Simulation summary

According to DFT-PBEsol, the band of the bend of OH bonded to Al (mixed with the motion of the slab's own bonds; the lower in wavenumber of 2 such; one mode per cell) at the reacting site before the step Al-O-H* + Hf(NMe2)4 → Al-O-Hf(NMe2)3* + HNMe2 (earlier: AlMe3 monomer binds at O-H and loses Me as CH4, then H2O replaces the grafted group's Me with OH, releasing CH4 (twice)) on α-cristobalite SiO2(101) with 4.9 single silanols per nm² (1.6 nm² cell) (remark: not checked against measurements; less sure, as it couples to atoms that were held) has an infrared intensity (per cell, field normal to the surface) of 1.6 km/mol. According to HSE06 + transition-state theory with r2SCAN prefactors, an O vacancy in amorphous In-Zn oxide (In:Zn = 5:1) (mean over sites) (remark: a learned potential made the glass; not checked against measurements; leaves out hops that are too fast for the theory, which lowers the mean) has a log10 of the lowest-barrier hop's rate per second (charge +2, the vacancy moves, at 250 °C) of 7.4 and a log10 of the lowest-barrier hop's rate per second (charge +2, the vacancy moves, at 400 °C) of 8.7. According to DFT-HSE06, the Ge-Zn pair (Ge(Al)–Zn(Al)) in sapphire (alumina) (lowest-energy configuration for each charge state) (remark: the supercell may bias an open shell's anisotropy; not checked against measurements) has a lowest principal value of the elastic dipole (positive if it expands the crystal) (charge +1, Fermi level at the valence band top) of 5.2 eV, a middle principal value of the elastic dipole (positive if it expands the crystal) (charge +1, Fermi level at the valence band top) of 8.3 eV and a highest principal value of the elastic dipole (positive if it expands the crystal) (charge +1, Fermi level at the valence band top) of 14.6 eV. At the HSE06 ΔSCF level, an O atom (bonded to 2 Si at 1.59 to 1.67 Å with an angle of 139°; 3.5 Å from the defect's centre; 0.8 Å into the amorphous SiO2 from the Si/SiO2 interface at the channel's lower face) at a Si dangling bond (backed by three Si) (charge -1; 0.4 Å into the Si from the Si/SiO2 interface at the channel's lower face) in a stack of ZrO₂/SiO₂/(001) Si heterostructure (remark: atoms' shifts narrowly missed their lab check; one small model of the interface) shows a core-level O 1s binding-energy shift (relative to the same atom without the defect) of -0.49 eV. At the DFT-r2SCAN level, Co on the Al site (Co(Al)) in cubic aluminum antimonide (charge state -1, 3 unpaired electrons) shows an on-site force constant of Co (in any direction) of 7.7 eV/Å². At the DFT-PBEsol level, Hf₀.₅Zr₀.₅O₂:(Ca,Ta) in the polar Pca2₁ phase, on 6.25% and 12.5% of cation sites respectively (mechanically free, single Hf₁₃Zr₁₃Ta₄Ca₂O₆₄ SQS, monodomain, long axis as 1, polarization as 3, sign of P taken from the fluorite reference) (remark: not checked against measurements) shows an elastic constant C44 of 81 GPa, an elastic constant C55 of 82 GPa and an elastic constant C66 of 119 GPa. At the DFT-r2SCAN level, an interstitial Pt atom (Ptᵢ) in sphalerite (zinc sulfide) (remark: the spin is unsure; a lower state may be missing) shows a unpaired electrons (charge +2) of 0.0, a unpaired electrons (charge +1) of 1, a unpaired electrons (charge 0) of 0.0 and a local moment on the Pt atom (charge +1, in its PAW sphere) of 0.38 μB. According to PBEsol + Kubo-Greenwood, amorphous Ru45Al30N25 (melt-quenched, atoms at rest) (remark: the same calculation in r2SCAN missed its lab check on glasses; its elements have begun to separate, so it may depend on the cell's size; not fully relaxed; a learned potential made the glass) has a residual resistivity of 244 μΩ cm. At the DFT-PBEsol level, 3-atom Nb nanocluster on adsorbate-free beta-Mo₂N(001) (remark: the same calculation in r2SCAN+rVV10 missed its lab check; reactions weren't searched for, so a lower one may exist) shows an energy of a form that breaks surface bonds, relative to the lowest intact form of -0.51 eV. At the r2SCAN+rVV10 level, the reaction AlCl3 → AlCl2* + Cl* (dissociative adsorption) on bare wurtzite ZnO(10-10) (1.34 nm² cell) (remark: this method missed its lab check on barriers) shows an activation barrier (from the adsorbed state) of 0.26 eV, a transition-state energy (relative to the separated reactants) of -3.53 eV and a reverse barrier of 0.22 eV. According to DFT-r2SCAN, an O atom (bonded to 2 In and 1 Ga at 1.81 to 2.15 Å) in amorphous In-Ga-Zn oxide (In:Ga:Zn = 3:1:1) (defect-free, quenched sample 5) (remark: such values missed their lab check; a learned potential made the glass) has a quadrupole coupling C_Q of ¹⁷O of 5.85 MHz and a field-gradient asymmetry η of 0.38. At the LC-ωPBE-D3(BJ)/SMD//B3LYP-D4 with no outer waters level, the aqueous conversion of [MoO(C4H4O6)(OH)(H2O)2] (distorted octahedral, doublet, ligand bound by 1 alcohol O and 1 carboxyl O, protonated at alcohol O and carboxyl O) to [MoO(C4H4O6)(OH)(H2O)] (trigonal bipyramidal, doublet, ligand bound by 1 alcohol O and 1 carboxyl O, protonated at alcohol O and carboxyl O) (balanced by liquid water; ligand, in any protonation state: L-tartrate) (remark: not checked against measurements) shows a standard Gibbs energy change at 25 °C of -17.7 kJ/mol. According to PBEsol on HSE06 geometries, the Hf-Si pair (Hf(Si)–Si(N)) in β-silicon nitride (charge -2, spin 1/2, on the N site with 3 Si at a mean 1.74 Å, about C1 symmetry, nucleus: Si with 1 N at 2.21 Å and 2 Si at 2.39 to 2.46 Å, part of the defect and with the most spin) has a net spin on the atom (in its Voronoi cell) of 0.269 electrons. At the binary-encounter-Bethe (BEB) theory on Hartree-Fock orbitals with an ωB97M-V threshold level, gaseous CoS (name: cobalt monosulfide) (remark: not checked against measurements) shows an electron-impact ionization rate coefficient (Maxwellian electrons, kT = 2 eV) of 6e-16 m³/s, an electron-impact ionization rate coefficient (Maxwellian electrons, kT = 3 eV) of 3.6e-15 m³/s, an electron-impact ionization rate coefficient (Maxwellian electrons, kT = 5 eV) of 1.7e-14 m³/s and an electron-impact ionization rate coefficient (Maxwellian electrons, kT = 10 eV) of 6.9e-14 m³/s. At the DFT-HSE06 level, the B-vacancy pair (B(Si)–V(Si)) in 4H-silicon carbide (lowest-energy configuration for each charge state) (remark: the spin is unsure; not checked against measurements) shows a change in formation energy at a hydrostatic volume change of -1.5% (charge -1, Fermi level at the valence band top) of -72 meV, a change in formation energy at a hydrostatic volume change of +1.5% (charge -1, Fermi level at the valence band top) of 53 meV, a change in formation energy at -2% biaxial strain in the (001) plane (charge -1, Fermi level at the valence band top) of -323 meV, a change in formation energy at +2% biaxial strain in the (001) plane (charge -1, Fermi level at the valence band top) of -54 meV, a change in formation energy at -1% strain under uniaxial stress along [100] in the most favourable orientation (charge -1, Fermi level at the valence band top) of -133 meV and a change in formation energy at +1% strain under uniaxial stress along [100] in the most favourable orientation (charge -1, Fermi level at the valence band top) of -57 meV. According to r2SCAN on HSE06 geometries, the P-P pair (P(N)–P(N)) in wurtzite gallium nitride (charge +1, spin 1/2, about Cs symmetry, nucleus: Ga with 3 N at 1.92 to 1.93 Å and 1 P at 2.23 Å, 2.23 Å from the atom with the most spin, mean of 2 alike) (remark: this charge is never the stable one) has a quadrupole coupling eQVzz/h of ⁶⁹Ga of 8.60 MHz and a net spin on the atom (in its Voronoi cell) of 0.000 electrons. At the rev-vdW-DF2 level, CH₂OH coadsorbed with acac on Rh(211) (acac preadsorbed at 1.7 nm⁻²) (1.78 nm² cell, acac: acetylacetonate) (remark: this method missed its lab check on clean surfaces; the clean surface's cell may differ in width) shows a change in adsorption energy from the clean surface (positive if weaker) of 0.03 eV. At the r2SCAN+rVV10 level, a single Co adatom on the Ta(110) surface whose outermost layer is one-quarter Bi (remark: the adatom is metastable, as it's lower once it enters or rearranges the surface; probably depends on the cell's size; functionals disagree on its spin; the added element's arrangement is assumed) shows a distance to the nearest Ta atom (at its lowest site) of 2.39 Å, a height above the clean surface's outermost atom (at its lowest site) of 0.58 Å, a Bader charge (at its lowest site) of -0.60 e and a magnitude of its Hirshfeld spin moment (at its lowest site) of 1.38 μB. According to r2SCAN ΔSCF, an O atom (of a hydroxyl; neighbours Ga at 1.83 Å (which has 4 O), In at 2.15 Å (6 O); H at 1.043 Å; 1.04 Å from the defect) at interstitial H (charge -1; as a hydroxyl; nearest metals Ga at 2.4 Å, Ga at 2.5 Å, In at 2.6 Å, Ga at 2.8 Å and In at 3.2 Å) in amorphous In-Ga-Zn oxide (In:Ga:Zn = 2:3:1) (remark: a learned potential made the glass; the structure isn't a minimum in HSE06; metals trap two of the electrons, and in HSE06 such forms are almost never as stable as charge +1; without the cell's charged background, about 0.2 eV higher per unit of positive charge) has a core-level O 1s binding-energy shift (relative to its element's mean in the defect-free film) of 0.71 eV. At the LAK on r2SCAN geometries level, the metal with the most spin at an O vacancy holding one H (charge 0; with one electron trapped on metals) in amorphous In-Ga-Zn oxide (In:Ga:Zn = 3:1:2) (remark: not checked against measurements; a learned potential made the glass; the isotropic part lacks core polarization; such forms are almost never the stable ones; most sites may ionize in a larger cell) shows an isotropic ¹¹⁵In hyperfine coupling (mean over 4 sites where that is In) of 5882 MHz, an isotropic ¹¹⁵In hyperfine coupling (lowest of 4 sites where that is In) of 2300 MHz, an isotropic ¹¹⁵In hyperfine coupling (highest of 4 sites where that is In) of 7444 MHz and a scatter (1σ) of the isotropic ¹¹⁵In hyperfine coupling (over 4 sites where that is In) of 2422 MHz. At the RPBE on rescaled r2SCAN geometries level, F at a vacancy trap on the N sublattice of tetragonal Ti₂CN (space group I4₁/amd, #141) (remark: not checked against measurements; the lowest interstitial has a host atom off its site, which may take a high barrier to reach; in the undisturbed crystal it would dissolve less, bind to vacancies much more strongly and perhaps move faster) shows a log10 of the vacancies per host atom needed to trap half of the F (100 °C) of -59.1, a log10 of the vacancies per host atom needed to trap half of the F (400 °C) of -32.7 and a log10 of the vacancies per host atom needed to trap half of the F (800 °C) of -20.5. According to transition-state theory with Eckart tunneling on PW6B95-D3(BJ)//ωB97X-D3(BJ), the gas-phase reaction Hf(CH3)2Cp2 + cyclo[OSiH2OSiH2OSiH2OSiH2] → Hf(OSiH2OSiH2OSiH2OSiH2(cyclo[CHCHCHCHCH]))(CH3)2Cp (second reactant: a molecular model of a siloxane ring of four Si; surface modeled: silica) (remark: not checked against measurements; another of the model's groups binds in the highest saddle, which may lie too low) has a log10 of the rate constant in cm³ molecule⁻¹ s⁻¹ (100 °C, high-pressure limit) of -37.5, a log10 of the rate constant in cm³ molecule⁻¹ s⁻¹ (200 °C, high-pressure limit) of -33.2, a log10 of the rate constant in cm³ molecule⁻¹ s⁻¹ (300 °C, high-pressure limit) of -30.3 and a log10 of the rate constant in cm³ molecule⁻¹ s⁻¹ (400 °C, high-pressure limit) of -28.2. At the transition-state theory with Eckart tunneling on PBE0-D3(BJ)//ωB97X-D3(BJ) level, the gas-phase ligand exchange Cu(hfac)(cod) + AlH3 → CuH(cod) + AlH2(hfac) (cod: 1,5-cyclooctadiene, hfac: hexafluoroacetylacetonate) (remark: not checked against measurements; in ωB97M-V at 300 °C it's limited by collisions, so only an upper bound; overstated, as the saddle lies below the reactants) shows a log10 of the rate constant in cm³ molecule⁻¹ s⁻¹ (100 °C, high-pressure limit) of -9.4, a log10 of the rate constant in cm³ molecule⁻¹ s⁻¹ (200 °C, high-pressure limit) of -9.3, a log10 of the rate constant in cm³ molecule⁻¹ s⁻¹ (300 °C, high-pressure limit) of -9.3 and a log10 of the rate constant in cm³ molecule⁻¹ s⁻¹ (400 °C, high-pressure limit) of -9.3. According to harmonic transition-state theory on optB88-vdW//rev-vdW-DF2, the surface reaction SiFN(CH₃)₂* → SiN(CH₃)₂* + F* over ZrSi₂(021), Si-terminated, axes c < a < b (remark: the same calculation in rev-vdW-DF2 missed its lab check on barriers; the barrier may be too low, as DFT didn't follow the whole path) has a log10 of the forward rate constant in s⁻¹ (200 °C) of 7.9, a log10 of the forward rate constant in s⁻¹ (300 °C) of 8.8, a log10 of the forward rate constant in s⁻¹ (400 °C) of 9.5 and a log10 of the backward rate constant in s⁻¹ (300 °C, per site at unit coverages) of 5.8. According to rev-vdW-DF2, the band of the torsion of CH3 bonded to C (mixed with the skeletal bend at N bonded to two C and Si; one mode per cell) at the reacting site before the step O-H* + O-SiH2(NEt2)* → (O)2SiH2* + HNEt2 (earlier: SiH2(NEt2)2 binds at O-H and loses NEt2 as HNEt2) on amorphous InGaZnO4 with 6.9 OH per nm² (1.2 nm² cell) (remark: not checked against measurements; one small patch, and a learned potential made the glass) has an infrared intensity (per cell, field normal to the surface) of 0.0 km/mol. At the DFT-HSE06 level, Bi on the La site (Bi(La)) in hexagonal lanthanum oxide (space group P-3m1, #164) (charge +1, spin 1/2, about C3v symmetry, nucleus: La with 7 O at 2.35 to 2.71 Å, 2.48 Å from the atom with the most spin, mean of 6 alike) (remark: this charge is never the stable one) shows a net spin on the atom (in its Voronoi cell) of 0.001 electrons. At the r2SCAN+rVV10//rev-vdW-DF2 level, the reaction Sc(N(CH3)2)3* → Sc(N(CH3)2)2* + N(CH3)2* on Al/Sc-terminated Al3Sc(111) precovered with 3.4 CH3CH(CH2)CH3 per nm² (2.03 nm² cell) (remark: the same calculation in rev-vdW-DF2 missed its lab check on clean surfaces' barriers; the saddle has no imaginary mode on a rigid slab; it binds differently on the clean surface) shows an energy of the transition state less that on the clean surface, both relative to the gas of 2.51 eV. According to DFT-HSE06, N_O defect near the interface between amorphous Al₂O₃ and the amorphous In₃GaZn₂O₈ beneath it (d = 0.2 Å from interface 1 into a-Al₂O₃, local coordination 3 × Al) (remark: one site in one model; a metastable level; this method missed its lab check) has a transition level above valence band of amorphous In3GaZn2O8 (+1/0) of 1.67 eV, a transition level below conduction band of amorphous In3GaZn2O8 (+1/0) of 0.59 eV, a transition level above valence band of amorphous Al2O3 (+1/0) of 1.51 eV, a transition level below conduction band of amorphous Al2O3 (+1/0) of 3.93 eV, a transition level above valence band of amorphous In3GaZn2O8 (0/-1) of 1.39 eV and a transition level below conduction band of amorphous In3GaZn2O8 (0/-1) of 0.87 eV. According to r2SCAN+rVV10, V_O near the interface of amorphous Al₂O₃ deposited on monolayer WSe₂ (d = 4.9 Å from interface 2 into a-Al₂O₃, local coordination 3 × Al) (remark: one site in one model; one charge is only metastable; not converged with the cell's size; a lower structure may be missing; the same calculation in HSE06 missed its lab check) has a transition level above valence band of monolayer WSe2 (+2/+1) of 1.54 eV. According to RPBE//rev-vdW-DF2, the reaction SiH3CH3* → CH3* + SiH3* on Si-terminated PtSi(011) (axes b < a < c) precovered with 4.4 PF3 per nm² (1.58 nm² cell) (remark: not checked against measurements; the layer rearranges into a lower form than its reference; an adsorbed state may be short-lived; the search may have missed a lower arrangement of the layer) has a reaction energy (each species adsorbed separately) of -0.49 eV. According to rev-vdW-DF2, an ordered monolayer of the silanetriol C10H7F17O3Si (O-H* + R-Si(OH)3 → O-Si(OH)2R* + H2O, R = 1H,1H,2H,2H-perfluorodecyl) on Si(111), with one OH on each top Si atom (3.13 molecules/nm², 2 per cell) (remark: this kind of calculation missed its lab check; such tilts were far too large; the silanes aren't cross-linked) has a mean tilt of the tails from the surface normal of 35.5 degrees. At the DFT-HSE06 level, an O atom (bonded to 1 O at 1.29 Å and 1 In at 2.21 Å with an angle of 125°; 2.4 Å from the defect's centre; 2.1 Å into the amorphous InGa3Zn2O8 from the interface) at a Ga vacancy with added H (charge +1; spin moment 1 μB; 1.4 Å into the amorphous InGa3Zn2O8 from the interface) in a stack of amorphous InGa₃Zn₂O₈ with an amorphous HfO₂ overlayer (remark: one small model of the interface; includes a wider rearrangement of the stack; atoms move off their sites; the passivant doesn't stay bonded at the defect) shows an intrinsic-atomic-orbital (IAO) charge of O (ground state) of -0.21 e.